Formula & Case & Method & Remark & Projectile's kinetic energy 781.5 fs into the simulation [eV] \\
\hline
Si(100)-(2×1) surface with all dimers doubly occupied by Br (one per dimer atom) & one impact of a neutral 15 eV Ar atom, incident along the normal, aimed at a point 0.1 Å from the middle of the widest gap between the top atoms, on a line that passes 1.90 Å from Si 1.2 Å below the top and 0.15 Å from Si 2.5 Å below the top, slab at 0 K, depths below the host's highest atom, negative above it & r2SCAN molecular dynamics & the total energy wasn't well conserved; one trajectory, not a mean & 0.55 \\